Simulation summary

Ge3Sn2C3 (space group Fmm2, no. 42); HSE12+SOC; calculated electronic band gap 0.68 eV
fluorite CdF2 (space group Fm-3m); HSE06 hybrid DFT; calculated electronic band gap 5.14 eV; vs lab value: band gap = 8.0 eV (cubic fluorite)
Mg3ZnO4 (space group Pmm2); DFT-LDA; calculated electronic band gap 1.87 eV
Ti3IrGa5 (space group P-62m), on the lattice of Zr3IrGa5; DFT-LDA; calculated electronic band gap 0.00 eV